{"formula": "GeFBr", "sg": "P21/m", "case": "at the lattice parameters of SnFBr", "xc": "DD-RSH-CAM", "calculated lowest direct bandgap [eV]": 5.277}
{"formula": "C14H4F6N4", "sg": "P-1", "xc": "DD-RSH-CAM", "calculated lowest direct bandgap [eV]": 5.136}
{"formula": "C6F8O4", "sg": "P-1", "xc": "HSE06+D3", "calculated lowest direct bandgap [eV]": 4.570}
{"formula": "AlGa2Sb2P", "sg": "Imm2", "xc": "HSE", "calculated lowest direct bandgap [eV]": 1.484}
{"formula": "CrW3O12", "sg": "Cm", "case": "external pressure of 10 GPa", "xc": "rev-vdW-DF2", "calculated lowest direct bandgap [eV]": 1.075}
{"formula": "SiHF3", "sg": "P63", "case": "external pressure of 8 GPa", "xc": "r2SCANh", "calculated lowest direct bandgap [eV]": 10.32}
{"formula": "Zn2Ca4N2AsP", "sg": "Pm", "xc": "PBEsol+D3(BJ)", "calculated lowest direct bandgap [eV]": 0.990}
{"formula": "CaSrPBr", "sg": "R3m", "xc": "DSH", "calculated lowest direct bandgap [eV]": 2.918}